Relaxed structures from a DFT study of these cases:
- an O vacancy with added H and F near the interface of monoclinic HfO2(001) on amorphous SiO2
- an O vacancy near the interface of monoclinic HfO2(001) on amorphous SiO2

They can include metastable forms and reference structures, such as a clean host or a free molecule. Learned potentials proposed many of the starting structures, and made any amorphous part.

A periodic cell (FHHf50O177Si39, charge +1, net moment 1 μB), relaxed in r2SCAN:
268
Lattice="11.4649 0 0 0.1224 11.5557 0 0 0 26.6217" pbc="T T T"
O 0.53 4.085 0.026
O 10.495 1.836 0.076
O 2.887 8.652 0.065
O 7.944 8.85 0.092
O 3.455 11.33 0.07
O 1.191 6.734 0.196
O 6.16 4.174 0.289
O 2.791 2.307 0.495
O 9.647 5.299 0.511
O 0.595 9.317 0.496
O 7.452 0.254 0.623
O 5.48 7.021 0.721
Hf 5.677 11.409 0.683
Hf 3.57 6.791 0.914
Hf 10.004 9.021 0.955
Hf 0.788 2.243 1.189
Hf 7.772 4.496 1.224
Hf 9.134 0.788 1.379
Hf 4.738 3.201 1.367
Hf 2.421 10.107 1.523
Hf 0.148 5.589 1.558
O 3.631 4.916 1.734
Hf 6.843 7.989 1.655
O 1.203 0.32 1.751
O 8.318 2.689 1.788
O 5.879 9.727 1.878
O 10.649 7.361 1.984
O 5.494 1.46 2.355
O 10.151 10.696 2.388
O 0.934 3.781 2.516
O 7.77 6.171 2.45
O 3.312 8.364 2.545
O 10.83 1.759 2.713
O 8.633 8.676 2.704
O 3.889 10.979 2.744
O 6.316 4.03 2.816
O 1.689 6.282 2.81
O 3.563 2.863 3.209
O 10.352 5.128 3.216
O 8.171 0.568 3.281
O 1.274 9.748 3.256
O 5.907 7.582 3.478
Hf 0.235 0.013 3.622
Hf 7.175 2.304 3.668
Hf 2.649 4.633 3.668
Hf 9.522 6.979 3.687
Hf 4.863 9.357 3.722
Hf 4.011 1.065 3.997
Hf 10.886 3.364 4.12
Hf 1.804 7.944 4.104
Hf 8.694 10.304 4.074
Hf 6.348 5.696 4.155
O 1.97 0.795 4.381
O 6.681 10.039 4.437
O 8.881 3.072 4.474
O 4.352 5.39 4.469
O 11.258 7.575 4.543
O 5.901 1.32 5.021
O 10.581 10.555 5.032
O 1.339 3.649 5.074
O 8.252 5.936 5.105
O 3.683 8.254 5.144
O 11.177 1.476 5.304
O 4.4 10.733 5.328
O 6.635 3.793 5.396
O 2.101 6.097 5.4
O 8.976 8.394 5.353
O 3.634 2.068 5.878
O 10.532 4.388 5.943
O 1.401 8.992 5.907
O 8.316 11.275 5.927
O 5.991 6.603 6.042
Hf 1.631 1.747 6.234
Hf 8.519 4.066 6.33
Hf 10.885 8.646 6.306
Hf 6.313 10.965 6.272
Hf 3.967 6.368 6.357
Hf 9.938 0.424 6.675
Hf 5.353 2.752 6.695
Hf 0.812 5.084 6.743
Hf 3.148 9.662 6.719
Hf 7.737 7.352 6.761
O 2.192 11.463 7.025
O 8.95 2.214 7.056
O 4.425 4.55 7.141
O 6.738 9.12 7.081
O 11.365 6.885 7.205
O 6.253 1.058 7.639
O 10.929 10.289 7.639
O 1.709 3.372 7.676
O 8.615 5.665 7.76
O 4.046 7.97 7.758
O 0.153 1.311 7.897
O 4.824 10.534 7.924
O 7.061 3.633 8.048
O 2.495 5.933 8.037
O 9.389 8.211 8.005
O 8.896 0.106 8.521
O 4.31 2.436 8.522
O 2.058 9.321 8.511
O 11.216 4.744 8.568
O 6.702 7.038 8.687
Hf 1.141 11.14 8.84
Hf 7.967 1.878 8.88
Hf 5.705 8.821 8.924
Hf 3.386 4.228 8.959
Hf 10.289 6.543 9.018
Hf 4.764 0.614 9.258
Hf 0.268 2.921 9.272
Hf 9.431 9.832 9.332
Hf 7.14 5.227 9.437
Hf 2.544 7.57 9.433
O 2.764 0.258 9.666
O 9.71 2.576 9.674
O 7.433 9.575 9.684
O 5.146 4.872 9.891
O 0.578 7.111 9.91
O 6.64 0.875 10.226
O 11.328 10.14 10.201
O 2.097 3.187 10.279
O 9.015 5.459 10.394
O 4.475 7.748 10.391
O 0.505 1.019 10.506
O 5.172 10.247 10.521
O 2.881 5.633 10.648
O 7.445 3.314 10.691
O 9.731 7.965 10.696
O 4.389 1.64 11.065
O 11.347 4 11.124
O 2.148 8.824 11.134
O 9.023 10.948 11.13
Hf 9.401 3.684 11.429
Hf 2.365 1.222 11.491
O 6.745 6.128 11.515
Hf 4.741 5.944 11.636
Hf 7.093 10.488 11.562
Hf 0.156 8.2 11.711
Hf 6.17 2.195 11.82
Hf 10.829 11.45 11.778
Hf 3.88 9.479 11.906
Hf 1.611 4.614 12.026
F 9.785 1.806 12.276
Hf 8.419 7.064 12.324
O 7.55 8.784 12.342
O 3.083 11.177 12.382
O 5.083 3.868 12.571
O 1.485 6.86 12.645
O 11.052 9.768 12.731
O 7.215 0.685 12.791
O 2.577 2.904 12.796
O 4.046 7.712 13.002
O 0.685 0.646 13.125
O 10.454 6.894 13.064
O 5.516 10.499 13.129
O 9.275 4.716 13.152
O 3.33 5.387 13.306
O 4.765 1.595 13.597
O 7.477 2.83 13.56
Si 3.999 3.115 13.558
O 0.447 4.676 13.608
Si 2.769 6.887 13.63
Si 10.543 5.448 13.915
H 7.769 3.662 13.966
Si 5.139 0.099 14.218
Si 7.936 1.321 14.256
O 8.081 6.915 14.31
O 1.712 9.826 14.265
Si 0.94 11.296 14.455
O 3.742 3.408 15.084
O 2.389 7.421 15.113
O 10.943 11.038 15.145
O 6.485 0.576 15.155
O 4.287 11.098 15.333
O 9.078 9.087 15.442
O 10.381 5.319 15.519
O 1.749 0.466 15.589
Si 1.704 8.827 15.563
Si 8.26 7.688 15.705
O 8.216 1.972 15.832
O 0.165 8.67 16.009
Si 10.42 9.768 16.025
O 6.809 7.973 16.347
Si 3.036 11.176 16.347
Si 6.819 1.584 16.541
Si 4.363 3.617 16.544
O 5.759 2.783 16.608
O 4.577 5.202 16.681
O 2.543 9.66 16.687
O 9.016 6.889 16.922
Si 10.223 5.823 17.051
O 0.125 6.537 17.53
O 10.123 10.27 17.519
O 3.298 3.062 17.606
O 4.573 7.726 17.572
O 3.414 0.397 17.651
Si 6.077 8.327 17.729
O 6.871 0.814 17.922
Si 4.149 6.194 17.892
O 6.202 9.921 17.883
O 9.957 4.687 18.212
O 2.587 6.08 18.165
Si 2.981 1.732 18.465
O 1.409 1.635 18.767
Si 1.14 6.39 18.772
Si 6.855 11.032 18.852
O 6.66 7.683 19.112
Si 9.943 10.57 19.089
O 4.998 5.652 19.154
O 10.598 0.378 19.447
O 8.342 10.673 19.394
O 1.215 7.754 19.61
Si 10.664 4.391 19.678
O 0.621 5.172 19.697
O 3.929 1.78 19.755
Si 0.252 1.45 19.889
O 10.922 2.838 19.984
Si 6.138 6.426 19.995
O 10.633 9.392 19.961
O 5.773 11.259 20.021
O 7.373 5.451 20.29
Si 0.628 8.936 20.513
O 1.708 10.16 20.48
Si 4.715 0.794 20.767
O 9.783 4.908 20.931
O 1.01 1.004 21.269
O 5.434 6.819 21.411
O 5.802 1.701 21.534
Si 8.308 5.027 21.542
O 3.534 0.063 21.629
Si 2.064 11.263 21.633
O 5.218 4.201 21.958
O 7.741 3.595 22.117
O 0.485 8.46 22.056
Si 6.239 3.007 22.362
Si 5.019 5.712 22.523
O 8.269 6.206 22.675
O 3.527 5.83 23.069
O 1.613 10.607 23.062
Si 0.678 9.301 23.423
O 5.976 5.864 23.82
O 6.076 2.505 23.902
Si 7.375 6.62 23.98
O 10.701 9.75 23.973
O 7.111 8.186 24.243
O 10.15 0.678 24.301
O 1.704 4.685 24.341
O 11.235 2.981 24.386
Si 3.215 5.183 24.531
O 8.24 10.458 24.504
O 3.546 1.44 24.57
O 1.311 8.375 24.583
O 10.697 5.497 24.733
Si 9.779 10.768 24.798
Si 4.818 2.446 24.892
O 4.139 3.901 24.92
Si 0.325 4.357 25.036
Si 11.098 1.606 25.177
O 8.131 6.032 25.297
Si 7.256 9.428 25.289
O 1.137 1.081 25.652
O 3.455 6.238 25.675
O 5.919 10.196 25.723
Si 9.678 6.212 25.758
Si 2.771 1.102 25.956
O 10.142 7.717 25.999
Si 1.384 8.215 26.181
O 5.226 1.839 26.362
O 9.965 10.777 26.416

A periodic cell (FHHf50O177Si39, charge -1, net moment 1 μB), relaxed in r2SCAN:
268
Lattice="11.4649 0 0 0.1224 11.5557 0 0 0 26.6217" pbc="T T T"
O 0.529 4.092 0.043
O 10.486 1.849 0.095
O 2.871 8.656 0.086
O 7.931 8.843 0.102
O 3.445 11.333 0.074
O 1.167 6.741 0.199
O 6.163 4.177 0.291
O 2.778 2.309 0.506
O 9.638 5.308 0.512
O 0.579 9.324 0.512
O 7.442 0.255 0.631
Hf 5.666 11.412 0.702
O 5.448 7.021 0.76
Hf 3.536 6.792 0.961
Hf 9.989 9.027 0.978
Hf 0.777 2.244 1.215
Hf 7.765 4.498 1.241
Hf 9.121 0.793 1.403
Hf 4.737 3.206 1.381
Hf 2.41 10.113 1.547
Hf 0.135 5.593 1.58
O 3.616 4.904 1.734
Hf 6.825 7.989 1.676
O 1.191 0.324 1.759
O 8.311 2.692 1.795
O 5.864 9.731 1.881
O 10.632 7.364 1.99
O 5.482 1.457 2.353
O 10.137 10.697 2.397
O 0.921 3.784 2.532
O 7.756 6.173 2.457
O 3.3 8.37 2.559
O 10.817 1.76 2.726
O 8.618 8.68 2.714
O 3.879 10.985 2.748
O 6.302 4.029 2.815
O 1.695 6.289 2.799
O 3.564 2.871 3.225
O 10.34 5.132 3.224
O 8.16 0.574 3.292
O 1.265 9.755 3.271
O 5.905 7.594 3.498
Hf 0.221 0.02 3.652
Hf 7.158 2.31 3.691
Hf 2.632 4.633 3.692
Hf 9.504 6.986 3.712
Hf 4.85 9.365 3.744
Hf 3.99 1.067 4.024
Hf 1.789 7.946 4.131
Hf 8.678 10.309 4.103
Hf 10.872 3.366 4.151
Hf 6.333 5.696 4.177
O 1.951 0.81 4.38
O 6.664 10.055 4.438
O 8.867 3.07 4.48
O 4.335 5.407 4.457
O 11.243 7.576 4.545
O 5.885 1.325 5.027
O 10.568 10.565 5.039
O 1.329 3.651 5.084
O 8.241 5.941 5.111
O 3.669 8.263 5.15
O 11.163 1.483 5.315
O 4.383 10.743 5.329
O 6.619 3.793 5.38
O 2.082 6.095 5.398
O 8.964 8.399 5.359
O 3.615 2.051 5.895
O 1.384 8.974 5.919
O 8.297 11.277 5.941
O 10.517 4.385 5.954
O 5.974 6.584 6.051
Hf 1.607 1.753 6.273
Hf 10.866 8.636 6.339
Hf 6.29 10.966 6.299
Hf 8.497 4.063 6.354
Hf 3.943 6.366 6.377
Hf 9.921 0.431 6.712
Hf 5.338 2.756 6.718
Hf 3.131 9.665 6.744
Hf 0.796 5.079 6.783
Hf 7.718 7.349 6.793
O 2.145 11.451 7.003
O 8.952 2.228 7.078
O 4.386 4.541 7.119
O 6.708 9.111 7.058
O 11.336 6.873 7.212
O 6.239 1.054 7.649
O 10.907 10.282 7.639
O 1.68 3.362 7.687
O 8.605 5.654 7.768
O 4.028 7.961 7.754
O 0.122 1.31 7.911
O 4.806 10.534 7.916
O 7.033 3.638 8.004
O 2.473 5.925 8.031
O 9.368 8.207 8.012
O 8.888 0.115 8.538
O 4.314 2.45 8.53
O 2.05 9.322 8.514
O 11.195 4.735 8.596
O 6.698 7.039 8.683
Hf 7.928 1.896 8.917
Hf 5.679 8.813 8.933
Hf 1.125 11.143 8.856
Hf 3.359 4.223 8.976
Hf 10.254 6.527 9.063
Hf 4.763 0.626 9.304
Hf 0.193 2.916 9.348
Hf 9.394 9.837 9.356
Hf 7.126 5.209 9.464
Hf 2.53 7.567 9.469
O 2.749 0.301 9.606
O 7.409 9.572 9.65
O 9.659 2.551 9.753
O 5.122 4.892 9.86
O 0.561 7.092 9.902
O 11.304 10.132 10.192
O 6.657 0.868 10.252
O 2.056 3.195 10.275
O 8.996 5.425 10.417
O 4.469 7.752 10.382
O 0.495 0.998 10.493
O 5.151 10.248 10.495
O 7.388 3.304 10.583
O 2.868 5.612 10.645
O 9.729 7.944 10.691
O 4.375 1.631 11.073
O 2.133 8.792 11.123
O 11.278 3.912 11.213
O 8.982 10.939 11.162
Hf 2.366 1.213 11.491
O 6.738 6.096 11.518
Hf 9.24 3.6 11.578
Hf 7.034 10.444 11.584
Hf 4.736 5.883 11.668
Hf 0.164 8.224 11.704
Hf 10.811 11.454 11.775
Hf 6.206 2.158 11.928
Hf 3.919 9.441 11.929
Hf 1.575 4.578 12.019
F 9.827 1.734 12.315
Hf 8.448 7.026 12.331
O 7.554 8.723 12.29
O 3.04 11.123 12.268
O 5.057 3.885 12.556
O 1.477 6.833 12.591
O 11.04 9.784 12.722
O 2.568 2.881 12.791
O 6.747 0.481 12.892
O 4.037 7.619 12.97
O 0.699 0.648 13.097
O 7.743 2.981 13.122
O 9.353 4.941 13.105
O 10.517 7.045 13.126
O 5.434 10.223 13.136
O 3.279 5.337 13.302
O 4.841 1.673 13.632
Si 3.994 3.105 13.566
O 0.476 4.722 13.647
Si 2.738 6.841 13.6
Si 10.629 5.583 13.921
Si 5.413 0.065 14.082
O 1.682 9.823 14.209
O 8.109 6.976 14.324
Si 0.925 11.3 14.427
Si 8.269 3.346 14.67
O 4.197 11.201 14.982
O 3.677 3.458 15.075
H 7.451 4.508 15.113
O 2.348 7.408 15.068
O 10.91 11.055 15.088
O 6.386 0.252 15.395
O 10.485 5.498 15.534
Si 1.75 8.854 15.523
O 9.116 9.088 15.54
O 1.698 0.442 15.595
Si 8.258 7.709 15.732
O 8.026 2.183 15.807
Si 10.457 9.819 16.04
O 0.234 8.754 16.068
Si 3.139 11.2 16.149
O 6.796 7.993 16.347
Si 6.741 1.428 16.424
Si 4.306 3.526 16.543
O 5.593 2.57 16.629
O 2.702 9.663 16.557
O 4.613 5.097 16.768
O 8.956 6.873 16.971
Si 10.232 5.899 17.077
O 3.511 0.393 17.49
O 10.21 10.386 17.526
O 3.169 3.036 17.584
O 11.53 6.672 17.649
O 4.565 7.668 17.558
Si 6.047 8.324 17.721
O 7.025 0.796 17.892
Si 4.134 6.143 17.899
O 6.161 9.911 17.909
O 2.553 6.058 18.116
O 10.013 4.689 18.181
Si 2.973 1.638 18.367
O 1.416 1.422 18.725
Si 1.155 6.426 18.803
Si 6.899 11.037 18.803
O 6.63 7.671 19.109
Si 9.963 10.562 19.099
O 4.915 5.673 19.237
O 8.359 10.582 19.383
O 10.562 0.364 19.593
O 3.908 1.708 19.676
Si 10.696 4.386 19.651
O 0.622 5.215 19.733
O 1.339 7.757 19.681
Si 0.288 1.409 19.885
O 11.03 2.841 19.919
O 10.688 9.351 19.913
Si 6.105 6.438 20.008
O 5.845 11.285 20.008
O 7.342 5.452 20.287
Si 0.674 8.947 20.517
O 1.729 10.188 20.494
Si 4.733 0.79 20.71
O 9.759 4.843 20.895
O 1.063 1.037 21.285
O 5.452 6.849 21.449
O 5.768 1.749 21.489
Si 8.294 5.017 21.517
O 3.58 0.06 21.622
Si 2.106 11.287 21.641
O 5.191 4.228 21.977
O 7.713 3.602 22.121
O 0.497 8.497 22.069
Si 6.207 3.022 22.351
Si 5.018 5.739 22.546
O 8.277 6.201 22.654
O 3.531 5.87 23.105
O 1.649 10.63 23.073
Si 0.697 9.336 23.433
O 5.991 5.867 23.834
O 6.046 2.492 23.884
Si 7.393 6.624 23.965
O 10.721 9.793 23.978
O 7.123 8.19 24.238
O 10.125 0.704 24.324
O 11.231 2.994 24.406
O 1.71 4.685 24.353
O 8.244 10.454 24.513
O 3.522 1.454 24.58
Si 3.216 5.199 24.557
O 1.311 8.401 24.597
O 10.713 5.514 24.745
Si 9.777 10.782 24.814
Si 4.804 2.449 24.895
O 4.144 3.914 24.924
Si 0.331 4.367 25.056
Si 11.087 1.62 25.199
O 8.148 6.037 25.278
Si 7.254 9.427 25.298
O 1.122 1.079 25.659
O 3.442 6.242 25.71
O 5.918 10.198 25.726
Si 9.684 6.226 25.765
Si 2.756 1.107 25.97
O 10.136 7.735 25.999
Si 1.37 8.226 26.197
O 5.217 1.844 26.362
O 9.957 10.784 26.429

A periodic cell (FHHf50O177Si39, charge -1, net moment 1 μB), relaxed in r2SCAN:
268
Lattice="11.4649 0 0 0.1224 11.5557 0 0 0 26.6217" pbc="T T T"
O 0.527 4.085 0.048
O 10.497 1.837 0.096
O 2.88 8.649 0.094
O 7.938 8.832 0.094
O 3.457 11.328 0.073
O 1.171 6.734 0.199
O 6.182 4.171 0.287
O 2.788 2.306 0.504
O 9.647 5.309 0.506
O 0.59 9.324 0.52
O 7.456 0.246 0.637
Hf 5.68 11.407 0.708
O 5.451 7.015 0.772
Hf 3.538 6.787 0.979
Hf 9.998 9.026 0.978
Hf 0.788 2.246 1.216
Hf 7.781 4.496 1.241
Hf 9.133 0.792 1.407
Hf 4.758 3.202 1.385
Hf 2.429 10.116 1.55
Hf 0.146 5.593 1.582
O 3.634 4.894 1.733
Hf 6.837 7.984 1.675
O 1.207 0.327 1.756
O 8.327 2.691 1.791
O 5.882 9.729 1.883
O 10.641 7.361 1.981
O 5.505 1.457 2.36
O 10.154 10.698 2.395
O 0.941 3.786 2.534
O 7.774 6.174 2.454
O 3.323 8.377 2.563
O 10.833 1.764 2.726
O 8.632 8.685 2.708
O 3.902 10.992 2.748
O 6.319 4.032 2.812
O 1.727 6.297 2.777
O 3.591 2.874 3.232
O 10.366 5.141 3.23
O 8.182 0.582 3.3
O 1.288 9.766 3.27
O 5.93 7.601 3.503
Hf 0.245 0.029 3.65
Hf 7.177 2.317 3.697
Hf 2.656 4.638 3.687
Hf 9.523 6.995 3.71
Hf 4.875 9.372 3.747
Hf 4.016 1.072 4.033
Hf 1.815 7.952 4.126
Hf 8.7 10.312 4.102
Hf 10.891 3.371 4.154
Hf 6.356 5.7 4.176
O 1.975 0.821 4.378
O 4.357 5.417 4.45
O 6.688 10.063 4.441
O 8.885 3.092 4.466
O 11.264 7.6 4.524
O 5.915 1.333 5.04
O 10.591 10.575 5.034
O 1.356 3.661 5.084
O 8.264 5.95 5.104
O 3.696 8.271 5.148
O 11.186 1.492 5.311
O 8.985 8.41 5.349
O 4.411 10.753 5.331
O 6.636 3.804 5.377
O 2.103 6.11 5.372
O 3.643 2.056 5.907
O 1.412 8.988 5.909
O 8.327 11.27 5.949
O 10.541 4.377 5.961
O 5.998 6.595 6.051
Hf 1.633 1.772 6.271
Hf 8.515 4.08 6.348
Hf 10.89 8.659 6.324
Hf 6.32 10.979 6.303
Hf 3.965 6.377 6.37
Hf 9.949 0.442 6.708
Hf 5.362 2.774 6.735
Hf 3.158 9.676 6.74
Hf 0.827 5.099 6.771
Hf 7.737 7.369 6.787
O 8.94 2.217 7.037
O 2.183 11.474 6.997
O 4.403 4.546 7.111
O 6.745 9.138 7.076
O 11.345 6.887 7.171
O 10.941 10.299 7.631
O 6.273 1.058 7.672
O 1.712 3.377 7.69
O 4.061 7.978 7.747
O 8.623 5.678 7.751
O 0.151 1.328 7.904
O 4.836 10.55 7.928
O 7.059 3.655 7.993
O 2.495 5.951 7.987
O 9.392 8.233 8.001
O 2.077 9.357 8.492
O 8.932 0.137 8.557
O 4.366 2.467 8.568
O 11.259 4.785 8.587
O 6.731 7.08 8.681
Hf 1.165 11.161 8.84
Hf 7.969 1.92 8.896
Hf 3.385 4.252 8.994
Hf 10.282 6.558 9.038
Hf 5.706 8.838 8.955
Hf 4.819 0.624 9.309
Hf 0.244 2.958 9.33
Hf 2.558 7.581 9.441
Hf 9.423 9.841 9.354
Hf 7.14 5.249 9.457
O 2.813 0.301 9.609
O 9.684 2.682 9.626
O 7.44 9.592 9.705
O 5.137 4.961 9.803
O 0.556 7.188 9.854
O 11.341 10.137 10.171
O 6.722 0.862 10.3
O 2.116 3.183 10.286
O 9.039 5.458 10.378
O 4.472 7.82 10.38
O 0.564 1.003 10.486
O 5.207 10.283 10.531
O 7.385 3.326 10.57
O 2.783 5.75 10.561
O 9.725 7.957 10.7
O 4.449 1.611 11.114
O 2.148 8.833 11.107
O 11.352 3.948 11.179
O 9.041 10.913 11.178
Hf 2.425 1.225 11.468
Hf 9.318 3.694 11.51
O 6.79 6.04 11.49
Hf 4.699 5.834 11.645
Hf 7.114 10.459 11.634
Hf 0.167 8.211 11.703
Hf 10.882 11.433 11.74
Hf 6.281 2.188 11.882
Hf 3.9 9.443 11.889
F 9.924 1.773 11.999
Hf 1.698 4.6 12
Hf 8.437 6.991 12.331
O 7.533 8.726 12.332
O 3.006 11.127 12.311
O 1.497 6.884 12.604
O 5.18 3.79 12.683
O 11.068 9.774 12.721
O 2.627 2.834 12.822
O 7.255 0.611 13.023
O 4.022 7.732 13.035
O 7.933 2.915 13.05
O 9.409 4.948 13.056
O 5.48 10.459 13.116
O 0.596 0.624 13.195
O 10.516 7.065 13.164
O 3.318 5.39 13.311
Si 4.051 3.013 13.587
O 0.538 4.744 13.623
Si 2.751 6.887 13.62
O 4.831 1.522 13.687
Si 10.666 5.567 13.897
Si 8.223 1.6 13.97
H 9.561 1.065 14.093
O 8.009 6.873 14.305
O 1.583 9.778 14.304
Si 5.159 11.523 14.291
Si 0.78 11.226 14.486
O 3.74 3.401 15.087
O 2.323 7.373 15.115
O 3.881 10.955 15.061
O 10.78 10.919 15.155
O 6.067 0.134 15.525
O 7.813 1.922 15.516
O 10.466 5.396 15.509
Si 1.602 8.753 15.57
O 8.952 8.998 15.555
O 1.489 0.388 15.709
Si 8.148 7.582 15.721
O 11.525 8.552 16
Si 10.326 9.656 16.058
Si 2.866 11.093 16.292
Si 6.613 1.349 16.438
O 6.691 7.862 16.357
Si 4.297 3.522 16.576
O 5.598 2.577 16.738
O 2.405 9.583 16.728
O 4.575 5.094 16.795
O 8.876 6.741 16.935
Si 10.174 5.791 17.043
O 3.398 0.341 17.523
O 3.131 3.009 17.57
O 4.482 7.67 17.605
O 10.132 10.176 17.569
O 11.435 6.593 17.669
Si 5.991 8.272 17.733
O 7.042 0.736 17.87
Si 4.062 6.135 17.922
O 6.165 9.859 17.897
O 9.965 4.576 18.149
O 2.48 6.022 18.098
Si 2.914 1.633 18.381
O 1.357 1.451 18.736
Si 1.079 6.348 18.802
Si 6.88 10.988 18.805
O 6.581 7.63 19.119
Si 9.919 10.464 19.127
O 4.83 5.663 19.267
O 8.319 10.54 19.425
O 10.54 0.283 19.527
Si 10.633 4.307 19.631
O 3.875 1.702 19.666
O 0.584 5.098 19.702
O 1.252 7.666 19.701
Si 0.221 1.356 19.884
O 10.915 2.76 19.955
Si 6.049 6.401 20.021
O 10.63 9.291 19.998
O 5.798 11.273 19.973
O 7.279 5.401 20.276
Si 0.633 8.871 20.549
O 1.695 10.109 20.49
Si 4.694 0.772 20.698
O 9.711 4.831 20.857
O 1.003 0.961 21.27
O 5.727 1.724 21.486
Si 8.253 4.989 21.498
O 5.43 6.828 21.468
O 3.537 0.026 21.586
Si 2.069 11.227 21.622
O 5.174 4.208 21.995
O 7.693 3.567 22.102
O 0.494 8.429 22.102
Si 6.187 2.994 22.349
Si 5.006 5.719 22.571
O 8.246 6.178 22.628
O 3.522 5.858 23.127
O 1.64 10.587 23.065
Si 0.691 9.299 23.447
O 5.988 5.854 23.85
O 6.049 2.462 23.881
Si 7.391 6.615 23.958
O 10.715 9.771 23.977
O 7.124 8.182 24.228
O 10.138 0.688 24.319
O 11.221 2.986 24.41
O 1.72 4.648 24.368
O 8.246 10.447 24.508
O 3.532 1.445 24.583
Si 3.218 5.18 24.58
O 1.318 8.385 24.613
O 10.73 5.515 24.742
Si 9.78 10.77 24.812
Si 4.813 2.435 24.903
O 4.162 3.903 24.931
Si 0.331 4.355 25.06
Si 11.093 1.608 25.199
O 8.167 6.034 25.258
Si 7.258 9.418 25.295
O 1.132 1.073 25.652
O 3.443 6.225 25.73
O 5.925 10.193 25.727
Si 9.698 6.228 25.759
Si 2.763 1.101 25.973
O 10.146 7.737 25.994
Si 1.378 8.221 26.211
O 5.231 1.836 26.367
O 9.964 10.776 26.425
